Computed values

According to HISS, an ultrathin sheet of Hf3TiS8 (-1.5% biaxial strain in its plane) has an ionization energy of 7.14 eV.